DFT results

crystal & symmetry & case & functional & remark & energy of substitution [eV] \\
\hline
cubic Ti4Cu2O & Fd-3m & Nb_{Cu} defect, 1 out of 8 & PBEsol & - & 1.11 \\
VWSi4 & P4/mmm & Ge substituting for Si (next to 5 Si, 1 V and 4 W), 1 in 16 & optB88-vdW & doubtful: it includes the strain energy of another functional's geometry & 0.62 \\
Ba2Mg3Zn & R-3m & In substituting for Mg, 1 in 12 & r2SCAN+SOC & doubtful: it includes the strain energy of another functional's geometry & -1.04 \\
trigonal Cs2LiIrBr6 & P-3m1 & Te_{Br} defect, 1 out of 18 & r2SCAN+D3(BJ)-ATM & - & 2.28 \\
Cd5ZnS2Te4 & P1 & I substituting for Te (site 3 of 4), 1 in 8 & LDA & doubtful: it includes the strain energy of another functional's geometry & 0.39 \\
Bi5SbS3Te6 & - & Se substituting for Te (site 2 of 6) in a sheet, 1 in 12 & MACE-MPA-0 (machine-learned potential) & - & -0.41 \\
CuAu-ordered CuInS2 & P-4m2 & Al substituting for In, 1 in 8 & PBEsol & - & -1.20 \\
ZrAuGa & Pnma & Si substituting for Ga, 1 in 8 & PBEsol & - & -0.29 \\
cubic TaCo2Al & Fm-3m & Sr_{Ta} defect, 1 out of 8 & rev-vdW-DF2 & doubtful: it includes the strain energy of another functional's geometry & 2.85 \\
D019 WIr3 & - & Ni_{Ir} defect, 1 out of 18 & HSE06 & - & 0.79 \\
TaV2Si6 & C222 & Nb substituting for Ta, 1 in 4 & r2SCAN & - & -0.19 \\
tetragonal Mg4YPt2 & P42/mnm & Ag_{Mg} defect, 1 out of 32 & r2SCAN+SOC & doubtful: it includes the strain energy of another functional's geometry & 0.33 \\
chalcopyrite AgAlSe2 & I-42d & In substituting for Al, 1 in 10 & PET-OMat-S+D3(BJ) (machine-learned potential) & - & 0.85 \\
trigonal Nb2CSSe & P3m1 & N_{C} defect, 1 out of 7 & rVV10 & - & -0.84 \\
AlB2-type molybdenum diboride & - & Y_{Mo} defect, 1 out of 8 & r2SCAN+SOC & - & -1.45 \\
chalcopyrite CuBS2 & - & Se_{B} defect, 1 out of 10 & optB88-vdW & doubtful: it includes the strain energy of another functional's geometry & 3.79 \\